Calculated properties

compound, symmetry, case, functional, remark, D(E) averaged from about 0.4 eV below to about 0.4 eV above E_F [states/eV per atom]
AlIn₄PSb₄, "R3m, No. 160", "neutral P on the In site (P(In)) (site 2 of 4), 30-site supercell", optPBE-vdW, "doubtful: the average over energy may be far from the value at the Fermi level itself, and can even change the other way", 0.119